PtN₂ in Pa3̄, +0.5% [001] uniaxial strain
functional: HSE06 hybrid DFT
remark: doubtful
hole effective mass (harmonic mean over directions): 0.283 mₑ

AsNS₂Cl₆ in Immm
functional: r2SCAN+D3(BJ)
remark: doubtful
hole effective mass (harmonic mean over directions): 1.294 mₑ

Ga₃Al₂P₄Sb in Imm2
functional: GGA-PBEsol
remark: doubtful
hole effective mass (harmonic mean over directions): 0.368 mₑ

Zn₆SnSSe₆ in R3m
functional: TM
hole effective mass (harmonic mean over directions): 2.176 mₑ

Ga₂HfO₅ in Cmcm
functional: r2SCAN meta-GGA
remark: doubtful
hole effective mass (harmonic mean over directions): 1.381 mₑ

CsICl₆ in R3̄
functional: GGA-PBEsol
hole effective mass (harmonic mean over directions): 1.852 mₑ
optical transition energy (median): 4.524 eV

ZnAl2Se4 in R-3m, +3% biaxial strain in the (0001) plane, other dimensions held
functional: r2SCAN+D4
hole effective mass (harmonic mean over directions): 0.784 mₑ

K2PtBr6 in P4/mnc
functional: GGA-PBEsol
remark: doubtful
hole effective mass (harmonic mean over directions): 1.114 mₑ

scheelite-type YVO₄, under uniaxial strain of -4.5% in the [001] direction, other dimensions fixed
functional: TM
remark: doubtful
hole effective mass (harmonic mean over directions): 2.167 mₑ

InGaS₂ in P3m1
functional: PBEsol+D3(BJ)
hole effective mass (harmonic mean over directions): 0.386 mₑ

LaCN₂Cl in P2₁/m
functional: DFT-LDA
remark: doubtful
hole effective mass (harmonic mean over directions): 0.854 mₑ

zinc-blende AlP in F4̄3m
functional: AM05
hole effective mass (harmonic mean over directions): 0.347 mₑ